Simulation summary

Q: What does GGA-PBEsol give for NbPt3 (Pmmn) (+1% biaxial strain in the (100) plane, other dimensions held)?
A: The mean density of states in a window of roughly ±0.2 eV centred on EF is 0.609 states/eV per atom, the strain energy Es is 5.896 meV per atom and the average in-plane stress (tensile positive) is 6.176 GPa.

Q: What does r²SCAN give for MgLaPd2 (R-3m, #166)?
A: The mean density of states in a window of roughly ±0.2 eV centred on EF is 0.427 states/eV per atom and the mean Fermi speed is 5.502 10⁵ m/s.

Q: What does mBEEF give for InAlNSb (P21/m)?
A: The mean density of states in a window of roughly ±0.2 eV centred on EF is 0.175 states/eV per atom.

Q: What does HSE06 give for LaAgPb2Al (I-4m2) (on the lattice of LaAgGa2Al)?
A: The mean density of states in a window of roughly ±0.2 eV centred on EF is 0.321 states/eV per atom.

Q: What does N12 give for Pt3SSe2Te3 (P3m1, #156)?
A: The mean density of states in a window of roughly ±0.2 eV centred on EF is 0.326 states/eV per atom.

Q: What does GGA-PBEsol give for Zr2TiWSi4 (Pm, #6) ((001) biaxial strain, ε = +1.5%)?
A: The mean density of states in a window of roughly ±0.2 eV centred on EF is 0.583 states/eV per atom, the strain energy Es is 6.190 meV per atom and the average in-plane stress (tensile positive) is 4.049 GPa.

Q: What does PBEsol+SOC give for TaZn2 (Fd-3m)?
A: The mean density of states in a window of roughly ±0.2 eV centred on EF is 0.424 states/eV per atom.

Q: What does GGA-PBEsol give for CoNi4Ag3 (P4mm, #99) ((100) biaxial strain, ε = +1.5%)?
A: The mean density of states in a window of roughly ±0.2 eV centred on EF is 1.101 states/eV per atom, the electron spin polarization in an energy window around EF is -66.85 %, the largest atomic spin magnetic moment is 1.787 μ_B, the strain energy Es is 2.939 meV per atom and the average in-plane stress (tensile positive) is 2.407 GPa.